Task: estimate the r2SCAN meta-GGA result for Ga8S8Te3Se (space group Pmm2).
Answer: average electron effective mass 0.46 m_0

Task: estimate the OFR2 result for ZnAlNO (space group Pca21).
Answer: average electron effective mass 0.28 m_0

Q: What does r2SCAN meta-GGA give for InGaAl4P2Sb4 (space group Cm)?
A: The average electron effective mass is 0.20 m_0.

Q: What does DFT-LDA give for Pb5SSe2Te2 (space group Imm2) (remark: doubtful)?
A: The average electron effective mass is 0.14 m_0.

Task: estimate the r2SCAN meta-GGA result for ZnSi2O5 (space group Cmcm).
Answer: average electron effective mass 0.41 m_0

Task: estimate the r2SCAN meta-GGA result for K2Mg2AsBi (space group P4mm).
Answer: average electron effective mass 0.14 m_0

Q: What does DFT-LDA give for Al2Si2SO5 (space group Cm) (remark: doubtful)?
A: The average electron effective mass is 1.31 m_0.

Task: estimate the DFT-LDA result for tin(II) chloride (SnCl2) (space group C2/m).
Answer: average electron effective mass 0.38 m_0

Task: estimate the DFT (PBEsol) result for lead iron tantalate (Pb2FeTaO6) (space group I4/m) (remark: not the ground state; doubtful: the gap is so narrow that the bands may be inverted).
Answer: average electron effective mass 0.87 m_0

Task: estimate the r2SCAN meta-GGA result for BaCdTiSe4 (space group P21/m) (remark: doubtful).
Answer: average electron effective mass 1.67 m_0

Task: estimate the rev-vdW-DF2 result for Sn3GeSe4S4 (space group P1).
Answer: average electron effective mass 0.22 m_0

Task: estimate the PBEsol+SOC result for cobalt antimonate (CoSb2O6) (space group P-31m) (remark: not the ground state; doubtful: the gap is so narrow that the bands may be inverted).
Answer: average electron effective mass 0.35 m_0

Task: estimate the DFT (PBEsol) result for AuAlS2 (space group C2/c).
Answer: average electron effective mass 0.24 m_0

Q: What does DFT (PBEsol) give for Rb3K2CuP2 (space group R-3m)?
A: The average electron effective mass is 0.23 m_0.

Task: estimate the rev-vdW-DF2 result for GaAlSe3 (space group C2/m).
Answer: average electron effective mass 0.17 m_0

Q: What does TPSS give for BaMgLaBiO5 (space group Imm2)?
A: The average electron effective mass is 1.04 m_0.